compound; space group; functional; lowest optical-branch frequency at the BZ center (negative for an imaginary mode) [cm^-1]
GeMoNb₂Si₅; Cm, #8; PET-OMat-S (machine-learned potential); 140.2